Simulation summary

DFT-PBEsol run on ordered Ba0.5Sr0.5ZrO3 [P4/mmm, #123], +3.6% biaxial strain in the (001) plane, other dimensions held finished: computed smallest direct gap = 3.063 eV
HSE06@PBE run on WGeO4 [P2/c, #13] finished: computed smallest direct gap = 3.421 eV
DFT-r2SCAN run on MgTaNbO6 [P-42_1m, #113], -3% biaxial strain in the (100) plane finished: computed smallest direct gap = 3.007 eV
GW (G0W0 from PBEsol) run on cubic BaTiO3 [Pm-3m], +1% biaxial strain in the (111) plane finished: computed smallest direct gap = 3.116 eV [experiment: unstrained BaTiO3 (Pm-3m): band gap = 3.41 eV (thermal gap from high-temperature equilibrium conductivity (above 600 C), conductivity minimum vs PO2)]